Calculated properties

DFT-PBEsol gives monoclinic MgPbS₂ (C2/m) an E_form of -1.0 eV atom⁻¹.
r²SCAN+D3(BJ)-ATM gives hexagonal Ca₃Pd₂In₃Ge (P6̄2m) an E_form of -0.7 eV atom⁻¹.
DFT-PBEsol gives MnGa12 (Im-3) an E_form of 0.0 eV atom⁻¹.
DFT-r2SCAN predicts that monoclinic Hg₂Zn₃SeS₂Te₂ (Cm) has an E_form of -0.5 eV atom⁻¹.